Task: estimate the r²SCAN result for SrCaLaBiO6 in Pc.
Answer: La 5d electron count per atom (filled states) 1.2, occupied La 5d band center relative to the valence band maximum -1.78 eV, La 4f electron count per atom (filled states) 0.2, occupied La 4f band center relative to the valence band maximum -1.03 eV, Bi 6s electron count per atom (filled states) 1.0 and occupied Bi 6s band center relative to the valence band maximum -7.98 eV